First-principles data

Zn5Hg3S5Se3 (No. 156), +2.4% biaxial strain in the (0001) plane, other dimensions held
functional: PET-OMAD-S (machine-learned potential)
remark: without LO-TO splitting
top zone-centre optical mode: 309 cm-1

Ga2B2AsP3 (Pm), on the lattice of Al2B2AsP3
functional: PBEsol
remark: without LO-TO splitting
top zone-centre optical mode: 692 cm-1

InGaTe2 (P3m1), +2.4% biaxial strain in the (0001) plane
functional: LDA
remark: without LO-TO splitting
top zone-centre optical mode: 243 cm-1

CuBTe2 (No. 122)
functional: PET-OMAD-S (machine-learned potential)
remark: without LO-TO splitting
top zone-centre optical mode: 541 cm-1

Ga2Ta3 (No. 127)
functional: PET-OMAD-S (machine-learned potential)
remark: without LO-TO splitting
top zone-centre optical mode: 305 cm-1

Y3SiC (No. 221)
functional: BEEF-vdW
remark: without LO-TO splitting
top zone-centre optical mode: 441 cm-1

Zn2HgSeTe2 (No. 156)
functional: PBEsol
remark: without LO-TO splitting
top zone-centre optical mode: 212 cm-1

IrHf (No. 123), on the lattice of NbIr
functional: HSE12s
remark: without LO-TO splitting
top zone-centre optical mode: 166 cm-1